Calculated properties

1. Ti(CO3)2 in P21/c: DFT (r2SCAN) electronic permittivity 3.98, ionic permittivity 13.6, refractive index 1.99, birefringence 0.324, reflectance below the gap 0.110, electronic polarisability 12.4 Å³ per formula unit
2. CuB2S4O16 in P-1: r2SCAN and HSE06 electronic permittivity 2.45, ionic permittivity 2.36, refractive index 1.57, birefringence 0.070, reflectance below the gap 0.049, electronic polarisability 21.3 Å³ per formula unit
3. InBa3Se4Br in #140: r2SCAN and r2SCAN+rVV10 electronic permittivity 5.31, ionic permittivity 11.6, refractive index 2.30, birefringence 0.083, reflectance below the gap 0.156, electronic polarisability 39.6 Å³ per formula unit
4. CrB2O4 in #15: r2SCAN+U and HSE06 electronic permittivity 3.33, ionic permittivity 4.75, refractive index 1.83, birefringence 0.048, reflectance below the gap 0.085, electronic polarisability 6.08 Å³ per formula unit